Calculated properties

Q: What does DFT (r2SCAN) give for Bi substituting for Hf (site 2 of 2) in Ba4Hf3S10 (I4/mmm) (1 in 6)?
A: The substitution energy is 6.32 eV.

Task: estimate the DFT (r2SCAN) result for Mn_Mo in tantalum molybdenum nitride TaMoN (P4/nmm) (1 in 8).
Answer: substitution energy 0.71 eV

Task: estimate the DFT-PBEsol result for Sn substituting for Pb (site 2 of 2) in PbTiO3 (C2/c) (1 in 8).
Answer: substitution energy -0.22 eV

Q: What does DFT (r2SCAN) give for Cl_O in karelianite (vanadium sesquioxide) (1 in 24) (remark: doubtful: the cells may be in different spin or electronic states, so their differences needn't come from the stated change)?
A: The substitution energy is 3.89 eV.

Task: estimate the r2SCAN+rVV10 result for Ir_Os in lithium osmium hydride Li4OsH6 (R-3c) (1 in 4).
Answer: substitution energy 0.54 eV

Task: estimate the DFT (r2SCAN) result for S_Br in vacancy-ordered double perovskite cesium tellurium bromide (1 in 24).
Answer: substitution energy 2.22 eV

Task: estimate the DFT (r2SCAN) result for Nb_Hf in hafnium palladium silicide HfPdSi (Pnma) (1 in 8).
Answer: substitution energy 0.85 eV

Task: estimate the AM05 result for B_Si (site 3 of 4) in SiGe (R3) (1 in 24) (remark: doubtful: it includes the strain energy of another functional's geometry).
Answer: substitution energy 0.68 eV